{"compound": "Zr6CuTe2(0001) surface", "space_group": "P-62m", "system": "outermost layer Zr3Cu, subsurface Zr3Te2 and, on the other side, outermost layer Zr3Te2, subsurface Zr3Cu", "method": "r2SCAN", "mean surface energy [J/m²]": 1.65, "mean tensile surface stress averaged over directions [N/m]": 1.0}
{"compound": "Mg2Cd2Te3Se", "space_group": "C2", "system": "(101) surface, ending in Mg2Cd2Te3Se over Mg2Cd2Te3Se, from the bulk band edges", "method": "r²SCAN+rVV10", "ionization energy [eV]": 5.90}